First-principles data

transition-state theory on optB88-vdW//r2SCAN+rVV10 gives the reaction [C2H3O2]* + WCl5 → Cl* + [C2H3O2]WCl4 at a full inhibitor layer of acetic acid (bound by AcOH + OH* → C2H3O2* + H2O; 3.4 per nm²) on amorphous SiO2 with 4.1 OH per nm² (1.45 nm² cell, gas at 10 Pa) (remark: not checked against measurements; one patch of a glass that a learned potential made; the slab has a lower form; with estimated vibrations) a Arrhenius activation energy of desorption of the gaseous product (400 °C) of 1.04 eV and a log10 of the rate constant of desorption of the gaseous product in s⁻¹ (400 °C) of 10.3.

transition-state theory on r2SCAN+rVV10 predicts that the reaction NH2* + MeSO3H → O3SMe* + NH3 (MeSO3H = methanesulfonic acid) on amorphous Si3N4 surface with 4.3 NH2 nm⁻² and 4.3 NH nm⁻² (lateral cell area 1.16 nm², under 10 Pa of gas) (remark: not checked against measurements; its edge-sharing tetrahedra may be unusually reactive; one patch of a glass that a learned potential made; the slab has a lower form) has a Arrhenius activation energy of desorption of the gaseous product (250 °C) of 0.24 eV, a log10 of the prefactor of desorption of the gaseous product in s⁻¹ (250 °C) of 14.5 and a log10 of the rate constant of desorption of the gaseous product in s⁻¹ (250 °C) of 12.3.

transition-state theory on r2SCAN+rVV10 gives the reaction O-H* + Hf(NMe2)4 → O-Hf(NMe2)3* + HNMe2 (Hf(NMe2)4 = tetrakis(dimethylamido)hafnium) at a full inhibitor layer of 3-hexyne (bound by hexyne + H* → C6H11*; 2.7 per nm²), less one molecule per cell, on amorphous TiO2 with 4.1 OH per nm² (1.46 nm² cell, gas at 10 Pa) (remark: not checked against measurements; one patch of a glass that a learned potential made; the separated products may be too high; with estimated vibrations) a Arrhenius activation energy of desorption of the gaseous product (250 °C) of 0.66 eV, a log10 of the prefactor of desorption of the gaseous product in s⁻¹ (250 °C) of 18.0 and a log10 of the rate constant of desorption of the gaseous product in s⁻¹ (250 °C) of 11.6.

transition-state theory on HSE06-D3(BJ)//r2SCAN+rVV10 predicts that the reaction O-H* + HfCp2Cl2 → O-Hf(C5H5)2Cl* + HCl (HfCp2Cl2 = dichlorobis(cyclopentadienyl)hafnium) on a-Al2O3 slab with 7.2 surface OH per nm² (lateral cell area 1.11 nm², under 10 Pa of gas) (remark: not checked against measurements; one patch of a glass that a learned potential made; the slab has a lower form; with estimated vibrations) has a Arrhenius activation energy of desorption of the gaseous product (250 °C) of 0.23 eV and a log10 of the rate constant of desorption of the gaseous product in s⁻¹ (250 °C) of 12.4.

transition-state theory on HSE06-D3(BJ)//r2SCAN+rVV10 predicts that the reaction O-H* + HfCp2Cl2 → O-Hf(C5H5)2Cl* + HCl (HfCp2Cl2 = dichlorobis(cyclopentadienyl)hafnium) on amorphous HfO2 with 6.7 OH per nm² (1.19 nm² cell, gas at 10 Pa) (remark: not checked against measurements; one patch of a glass that a learned potential made) has a Arrhenius activation energy of desorption of the gaseous product (250 °C) of 0.46 eV and a log10 of the rate constant of desorption of the gaseous product in s⁻¹ (250 °C) of 10.6.

transition-state theory on rev-vdW-DF2//r2SCAN+rVV10 predicts that the reaction Ru(tmm)(CO)3 → Ru(tmm)(CO)2* + CO (Ru(tmm)(CO)3 = tricarbonyl(trimethylenemethane)ruthenium) on a-Ta2O5 slab with 4.7 surface OH per nm² (lateral cell area 1.27 nm², under 10 Pa of gas) (remark: not checked against measurements; one patch of a glass that a learned potential made; the slab has a lower form) has a Arrhenius activation energy of desorption of the gaseous product (250 °C) of 0.14 eV and a log10 of the rate constant of desorption of the gaseous product in s⁻¹ (250 °C) of 13.0.